First-principles data

Compound & System & Functional & Remark & Film thickness from the topmost atom of the uncoated substrate to the topmost atom of the monolayer, ignoring hydrogen [Å] \\
\hline
unmodified copper (100) & ordered monolayer of the alkyne C20H38 (R-C≡CH → RCC* + ½ H2, R = octadecyl), 5.26 molecules per square nanometre, with 2 in the computational cell & rev-vdW-DF2 & this kind of calculation missed its lab check & 22.3 \\
bare anatase TiO2(101) & ordered monolayer of the carboxylic acid C5H10O2 (R-COOH → RCOO* + H*, R = butyl, H* on a surface anion), 3.45 molecules per nm², 2 per cell & rev-vdW-DF2 & this kind of calculation missed its lab check & 4.4 \\
clean α-Al$_2$O$_3$(0001) surface & ordered monolayer of the phosphonic acid C10H6F17O3P (R-PO(OH)2 → RPO3H* + H*, R = 1H,1H,2H,2H-perfluorodecyl, H* on a surface anion), 2.04 molecules per square nanometre, with 2 in the computational cell & rev-vdW-DF2 & this kind of calculation missed its lab check; protons moved, so the layer isn't quite the equation's product; includes a rearrangement of the surface & 11.2 \\
adsorbate-free monoclinic HfO$_2$($\bar{1}$11) surface & ordered monolayer of the phosphonic acid C11H23O3P (R-PO(OH)2 → RPO3H* + H*, R = undec-10-enyl, H* on a surface anion), 4.58 molecules per square nanometre, with 2 in the computational cell & rev-vdW-DF2 & this kind of calculation missed its lab check; a proton has passed between the heads, so the equation gives their average form & 15.4 \\
unmodified molybdenum (110) & ordered monolayer of the phosphonic acid C11H25O4P (R-PO(OH)2 → RPO3H* + ½ H2, R = 11-hydroxyundecyl), 4.77 molecules per square nanometre, with 1 in the computational cell & rev-vdW-DF2 & this kind of calculation missed its lab check & 15.7 \\
unmodified tungsten (110) & ordered monolayer of the amine C6H7N (R-NH2 → RNH2*, R = phenyl), 4.72 molecules per square nanometre, with 2 in the computational cell & rev-vdW-DF2 & this kind of calculation missed its lab check & 6.1 \\
bare Cu2O(111) & ordered monolayer of the alcohol C4H10O (R-OH → RO* + H*, R = butyl, H* on a surface anion), 4.84 molecules per nm², 3 per cell & rev-vdW-DF2 & this kind of calculation missed its lab check; a non-stoichiometric surface may be more stable; not every molecule is bonded to the surface; protons moved, so the layer isn't quite the equation's product; includes a rearrangement of the surface & 5.6 \\
pristine (100) face of TiN & ordered monolayer of the carboxylic acid C3H6O2 (R-COOH → RCOO* + ½ H2, R = ethyl), 3.74 molecules per square nanometre, with 1 in the computational cell & rev-vdW-DF2 & this kind of calculation missed its lab check & 4.5 \\
unmodified ruthenium (0001) & ordered monolayer of the phosphonic acid C4H11O3P (R-PO(OH)2 → RPO3* + H2, R = butyl), 3.17 molecules per square nanometre, with 1 in the computational cell & rev-vdW-DF2 & this kind of calculation missed its lab check & 5.3 \\